* InBi (P63mc): r²SCAN+D3(BJ) electronic density of states near the Fermi level (within about 0.2 eV) 0.041 states/eV per atom, energy difference ΔE with respect to the P4/nmm phase -16.35 meV atom⁻¹
* calcium rhodium germanide (CaRh2Ge2) (I4/mmm, #139): r²SCAN electronic density of states near the Fermi level (within about 0.2 eV) 0.290 states/eV per atom, polarization-averaged intraband plasma energy 4.334 eV, in-plane Drude plasma frequency 3.814 eV, c-axis unscreened plasma energy 5.220 eV, ⟨ρλ⟩ (orientational average) 18.76 10⁻¹⁶ Ω m², basal-plane ρλ 21.94 10⁻¹⁶ Ω m²
* hafnium titanium arsenide (Hf2Ti2As) (P-3m1, #164): WC (remark: doubtful: the average over energy may be far from the value at the Fermi level itself, and can even change the other way) electronic density of states near the Fermi level (within about 0.2 eV) 0.952 states/eV per atom
* Zr3Rh2AuAl3 (P-62m): vdW-DF-cx (remark: doubtful: the average over energy may be far from the value at the Fermi level itself, and can even change the other way) electronic density of states near the Fermi level (within about 0.2 eV) 0.381 states/eV per atom
* LaPt5Al2 (I4/mmm): DFT-LDA electronic density of states near the Fermi level (within about 0.2 eV) 0.284 states/eV per atom
* intermetallic Pt2AuAl (P4/mmm, #123): HSE12 electronic density of states near the Fermi level (within about 0.2 eV) 0.111 states/eV per atom, Hill shear modulus 86.94 GPa, VRH Young's modulus 229.8 GPa, elastic constant C11 300.7 GPa, elastic constant C12 144.2 GPa, elastic constant C13 186.7 GPa
* RuB (P-6m2), -1% biaxial strain in the (10-10) plane: SG4 electronic density of states near the Fermi level (within about 0.2 eV) 0.273 states/eV per atom, mean magnitude of the group velocity on the Fermi surface 6.678 10⁵ m/s, strain energy E_s 4.728 meV atom⁻¹, mean in-plane stress (negative in compression) -7.576 GPa
* intermetallic TaNbRu (Fmmm, #69): r²SCAN electronic density of states near the Fermi level (within about 0.2 eV) 0.933 states/eV per atom, polarization-averaged intraband plasma energy 3.515 eV, ⟨ρλ⟩ (orientational average) 13.85 10⁻¹⁶ Ω m²